Calculated properties

compound	case	theory	remark	E_T,vert(0→+1) − E_V(In₀.₅Ga₀.₅As) [eV]	E_rel (q: 0 → +1, after the vertical transition) [eV]	1D configuration coordinate offset ΔQ, charge states +1/0 [amu^½ Å]
a Ga vacancy near the interface of Al2O3 on As-terminated In0.5Ga0.5As(001)	8.4 Å into the In0.5Ga0.5As from interface 2, the lower As-terminated (001) face of In0.5Ga0.5As against Al2O3, at a site bonded to 4 As	HSE06	one site in one model; one charge is only metastable; the defect moves or rebonds away from this site; not converged with the cell's size; this method missed its lab check; includes rebonding	0.30	0.71	36.7